Simulation summary

Ag3AuIn2Ga2Te8 in P2, #3 | hybrid DFT (HSE06) | calculated smallest valence-to-conduction band separation at the same k-point 0.86 eV